First-principles data

According to TASK, an O vacancy with 2 added H atoms near the amorphous Al2O3/bixbyite In2O3(001) interface (0.1 angstroms inside the Al2O3 (amorphous) from interface 1) (remark: one site in one model; a metastable level in HSE06; the passivant doesn't stay bonded at the defect; includes a wider rearrangement of the stack; its depth differs with its charge; the same calculation in HSE06 missed its lab check) has an E_V-referenced ε(+3/+2) of bixbyite In2O3 of 1.97 eV.